Calculated properties

Compound & Space group & Functional & Remark & Result \\
\hline
InAl5Se5S & No. 8 & r2SCAN-L & - & directionally averaged hole effective mass (harmonic mean) 0.513 m₀ \\
Li2TlAsS4 & No. 121 & rev-vdW-DF2 & doubtful & directionally averaged hole effective mass (harmonic mean) 0.528 m₀ \\
RbKNaSb & No. 216 & DFT-PBEsol & - & directionally averaged hole effective mass (harmonic mean) 0.276 m₀; Voigt–Reuss–Hill shear modulus 8.20 GPa; Young's modulus E in the Hill approximation 21.10 GPa; C11 26.08 GPa; C12 11.69 GPa \\
KNaPH & P3m1 & TM & - & directionally averaged hole effective mass (harmonic mean) 1.054 m₀ \\